{"formula": "NbN (niobium mononitride)", "sg": "P-6m2", "case": "Ga substituting for N", "xc": "PBEsol on r2SCAN geometries", "remark": "not checked against measurements", "solution energy (against bulk Ga and N2) [eV]": 7.68}
{"formula": "single interstitial Ga atom in a-Ni50Zr50", "case": "inserted into the largest voids, then relaxed, average over sites", "xc": "RPBE on r2SCAN geometries", "remark": "not checked against measurements; a learned potential made the glass", "solution energy (against bulk Ga) [eV]": -0.61, "solution energy at the easiest hop's saddle (against bulk Ga) [eV]": 0.11}
{"formula": "single interstitial W atom in a-HfO2", "case": "+2 charge state, Fermi level at the middle of the gap, averaged over supercells using the most stable site in each", "xc": "DD-PBE0 on r2SCAN geometries", "remark": "not checked against measurements; a learned potential made the glass", "solution energy (against a free W atom) [eV]": -5.38}
{"formula": "RhAl (rhodium aluminide)", "sg": "Pm-3m", "case": "Cr substituting for Rh, chemical potentials bounded by the elemental phases or spontaneous vacancy formation, competing compounds not considered", "xc": "r2SCAN", "remark": "not checked against measurements", "solution energy (Rh-rich, Cr from bulk Cr) [eV]": 1.96, "solution energy (Al-rich, Cr from bulk Cr) [eV]": 0.18}
{"formula": "ZrC (zirconium monocarbide)", "sg": "Fm-3m", "case": "interstitial Nb", "xc": "optB86b-vdW on r2SCAN geometries", "remark": "not checked against measurements", "solution energy (against bulk Nb) [eV]": 8.52}
{"formula": "NbAl3", "sg": "I4/mmm", "case": "Na on Al's site, the lowest of the inequivalent sites, rich limits set by the pure elements or spontaneous vacancies, ignoring other compounds", "xc": "RPBE on r2SCAN geometries", "remark": "not checked against measurements", "solution energy (Nb-rich, Na from bulk Na) [eV]": 1.99, "solution energy (Al-rich, Na from bulk Na) [eV]": 2.55}
{"formula": "amorphous GeSe", "case": "one Ar atom, at one cell's lowest site, centred 2.19 Å from the nearest atom of the undisturbed glass, closest contact Ar to Se 3.14 Å", "xc": "r2SCAN+rVV10", "remark": "not checked against measurements; a learned potential made the glass; bonds of the glass change", "solution energy (from the free gas, negative if bound) [eV]": 0.44, "zero-point correction to the solution energy [eV]": 0.02}
{"formula": "VN (vanadium mononitride)", "sg": "P-6m2", "case": "Au substituting for N", "xc": "r2SCAN", "remark": "not checked against measurements", "solution energy (against bulk Au and N2) [eV]": 11.88}
{"formula": "Ni3Si", "sg": "Pm-3m", "case": "interstitial Fe", "xc": "r2SCAN", "remark": "not checked against measurements; it pushes an atom of Ni off its site", "solution energy (against bulk Fe) [eV]": 4.13}
{"formula": "MoC (molybdenum monocarbide)", "sg": "P-6m2", "case": "interstitial Ag", "xc": "RPBE on r2SCAN geometries", "remark": "not checked against measurements; it pushes an atom of C off its site", "solution energy (against bulk Ag) [eV]": 11.25}
{"formula": "TiSi2", "sg": "Cmcm", "case": "Pd on Si's site, the lowest of the inequivalent sites, rich limits set by the pure elements or spontaneous vacancies, ignoring other compounds", "xc": "RPBE on r2SCAN geometries", "remark": "not checked against measurements", "solution energy (Ti-rich, Pd from bulk Pd) [eV]": -1.37, "solution energy (Si-rich, Pd from bulk Pd) [eV]": -0.68}
{"formula": "single interstitial Li atom in a-Hf41Si11N48", "case": "inserted into the largest voids, then relaxed, average over sites", "xc": "RPBE on r2SCAN geometries", "remark": "not checked against measurements; a learned potential made the glass", "solution energy (against bulk Li) [eV]": -0.30}
{"formula": "Ti5Si3", "sg": "P63/mcm", "case": "Os on Ti's site, the lowest of the inequivalent sites, rich limits set by the pure elements or spontaneous vacancies, ignoring other compounds", "xc": "optB86b-vdW on r2SCAN geometries", "remark": "not checked against measurements", "solution energy (Ti-rich, Os from bulk Os) [eV]": 0.27, "solution energy (Si-rich, Os from bulk Os) [eV]": -0.97}
{"formula": "Mo3Si (trimolybdenum silicide)", "sg": "Pm-3n", "case": "Sn substituting for Si", "xc": "PBEsol on r2SCAN geometries", "remark": "not checked against measurements", "solution energy (against bulk Sn and bulk Si) [eV]": 1.86}
{"formula": "TiSi", "sg": "Pnma", "case": "In on Si's site", "xc": "PBEsol on r2SCAN geometries", "remark": "not checked against measurements", "solution energy (against bulk In and bulk Si) [eV]": 2.38}
{"formula": "MoN (molybdenum mononitride)", "sg": "Pnma", "case": "bound C–vacancy pair, with the vacancy on the N site,, C–Mo coordination number 6, E_f(V_N) included, reference states: diamond and elemental N", "xc": "r2SCAN", "remark": "not checked against measurements; the defect's cell may have distorted, which slightly raises its energy", "solution energy (without zero-point energy) [eV]": 0.97}
{"formula": "W2C (tungsten semicarbide)", "sg": "P-31m", "case": "interstitial Pt", "xc": "RPBE on r2SCAN geometries", "remark": "not checked against measurements", "solution energy (against bulk Pt) [eV]": 4.54}
{"formula": "TaSi2 (tantalum disilicide)", "sg": "P6_222", "case": "interstitial Cl, minimum-energy configuration, Cl uptake from Cl2 gas", "xc": "RPBE on rescaled r2SCAN geometries", "remark": "not checked against measurements", "solution energy (without zero-point energy) [eV]": 6.68, "solution energy (with zero-point energy from r2SCAN) [eV]": 6.73}
{"formula": "Nb2N", "sg": "P-31m", "case": "La on Nb's site", "xc": "PBEsol on r2SCAN geometries", "remark": "not checked against measurements", "solution energy (against bulk La and bulk Nb) [eV]": 2.71}
{"formula": "PtAl2", "sg": "Fm-3m", "case": "Cu on Pt's site, rich limits set by the pure elements or spontaneous vacancies, ignoring other compounds", "xc": "optB86b-vdW on r2SCAN geometries", "remark": "not checked against measurements", "solution energy (Pt-rich, Cu from bulk Cu) [eV]": 2.06, "solution energy (Al-rich, Cu from bulk Cu) [eV]": -0.60}
{"formula": "Mo2C (dimolybdenum carbide)", "sg": "Pbcn", "case": "Os substituting for C", "xc": "optB86b-vdW on r2SCAN geometries", "remark": "not checked against measurements", "solution energy (against bulk Os and diamond) [eV]": 5.65}
{"formula": "Ta4N5", "sg": "I4/m", "case": "bound B–vacancy pair, with the vacancy on the Ta site,, B coordinated by 3 N, vacancy formation energy included, referenced to α-rhombohedral B and elemental Ta", "xc": "PBEsol on rescaled r2SCAN geometries", "remark": "not checked against measurements", "solution energy (without zero-point energy) [eV]": 3.32}
{"formula": "single interstitial Mo atom in a-TeO2", "case": "+6 charge state, Fermi level at the middle of the gap, averaged over supercells using the most stable site in each", "xc": "PBEsol on r2SCAN geometries", "remark": "not checked against measurements; a learned potential made the glass", "solution energy (against bulk Mo) [eV]": -0.58, "solution energy (against a free Mo atom) [eV]": -7.70}
{"formula": "Au (gold)", "sg": "Fm-3m", "case": "substitutional Sb impurity", "xc": "RPBE on r2SCAN geometries", "remark": "not checked against measurements", "solution energy (against bulk Sb) [eV]": 0.43}
{"formula": "ScAl", "sg": "Pm-3m", "case": "Ga substituting for Al, chemical potentials bounded by the elemental phases or spontaneous vacancy formation, competing compounds not considered", "xc": "r2SCAN", "remark": "not checked against measurements", "solution energy (Sc-rich, Ga from bulk Ga) [eV]": -1.25, "solution energy (Al-rich, Ga from bulk Ga) [eV]": -0.26}
{"formula": "single interstitial Ag atom in a-HfSiO4", "case": "+1 charge state, Fermi level at the middle of the gap, averaged over supercells using the most stable site in each", "xc": "DD-PBE0 on r2SCAN geometries", "remark": "not checked against measurements; a learned potential made the glass", "solution energy (against a free Ag atom) [eV]": -2.10}
{"formula": "TiN (titanium mononitride)", "sg": "Fm-3m", "case": "Be substituting for N", "xc": "RPBE on r2SCAN geometries", "remark": "not checked against measurements", "solution energy (against bulk Be and N2) [eV]": 4.25}
{"formula": "NbC (niobium(IV) carbide)", "sg": "Fm-3m", "case": "Bi substituting for Nb", "xc": "RPBE on r2SCAN geometries", "remark": "not checked against measurements; the ideal crystal is unstable in this method", "solution energy (against bulk Bi and bulk Nb) [eV]": 7.31}
{"formula": "Ta2C (tantalum hemicarbide)", "sg": "P-3m1", "case": "interstitial Cl, energetically most favorable site, Cl supplied by HCl precursor, H2 given off", "xc": "r2SCAN+rVV10 on rescaled r2SCAN geometries", "remark": "not checked against measurements; the lowest interstitial has a host atom off its site, which may take a high barrier to reach; in the undisturbed crystal it would dissolve less, bind to vacancies more strongly and perhaps move faster", "solution energy (without zero-point energy) [eV]": 5.46, "solution energy (with zero-point energy from r2SCAN) [eV]": 5.48}
{"formula": "NiSi", "sg": "Pnma", "case": "Ca on Ni's site", "xc": "PBEsol on r2SCAN geometries", "remark": "not checked against measurements", "solution energy (against bulk Ca and bulk Ni) [eV]": 4.37}
{"formula": "NbSi2 (niobium disilicide)", "sg": "P6_222", "case": "interstitial Mn", "xc": "optB86b-vdW on r2SCAN geometries", "remark": "not checked against measurements", "solution energy (against bulk Mn) [eV]": 1.74}
{"formula": "Re (rhenium)", "sg": "P6_3/mmc", "case": "substitutional Ga impurity", "xc": "optB86b-vdW on r2SCAN geometries", "remark": "not checked against measurements", "solution energy (against bulk Ga) [eV]": 0.45}